Calculated properties

Compound, Case, Functional, Remark, Result
1 ML H(fcc)/Ru(0001), "reaction SiMe3(NMe2) → C5H14NSi* + H* (by C-H scission; SiMe3(NMe2) = (dimethylamino)trimethylsilane), 1.01 nm² cell", rev-vdW-DF2//r2SCAN+rVV10, not checked against measurements, "final-state energy with products adsorbed, relative to reactants at infinite separation 0.46 eV"
Ga-Zn-O in the amorphous phase (Ga:Zn at. ratio 1:5), "Ga atom (bonded to 4 O; 3.73 Å from the defect) at interstitial H (charge -1; as a hydroxyl; nearest metals Ga at 2.4 Å, Zn at 2.5 Å, Zn at 2.5 Å, Zn at 2.6 Å and Zn at 3.0 Å)", HSE06 on r2SCAN geometries, "such values missed their lab check; a learned potential made the glass; it may ionize in a larger cell; metals trap two of the electrons, and in HSE06 such forms are almost never as stable as charge +1; includes a lasting rearrangement of the glass", quadrupole interaction constant C_Q of the ⁷¹Ga nucleus -20.1 MHz